* CdSb2O6 (space group #162): HSE06 hybrid DFT net magnetic moment μ 0.00 μB per atom
* BiBr2Cl (space group #62): r2SCAN+rVV10 net magnetic moment μ 0.00 μB per atom
* CaPdSb (space group #216): r2SCAN meta-GGA net magnetic moment μ 0.00 μB per atom
* RuRhSi2 (space group #4): r2SCAN meta-GGA net magnetic moment μ 0.00 μB per atom
* antiperovskite Mn3PtN (space group Pm-3m): r2SCAN meta-GGA net magnetic moment μ 0.00 μB per atom
* Ca3Ga2N4 (space group C2/c): r2SCAN+rVV10 net magnetic moment μ 0.00 μB per atom
* Rh2Pd2Be3Al (space group #123): r2SCAN meta-GGA net magnetic moment μ 0.00 μB per atom
* W2B2O9 (space group Cmm2): r2SCAN meta-GGA net magnetic moment μ 0.00 μB per atom